- amorphous-phase LaAlO3, reaction Al-O + H2 → Al-H + H-O of one molecule with one Al-O bond, at one 1.78 Å bond picked for a low transition state, with the attacked Al bonded to 4 O, and the leaving O to 3 Al and 1 La at angles of 91°, 92° and 175° to the bond, before the molecule comes: r2SCAN+rVV10 (remark: a learned potential made the glass) Bader effective charge of the Al being attacked 2.47 e, q_Bader(leaving O) -1.65 e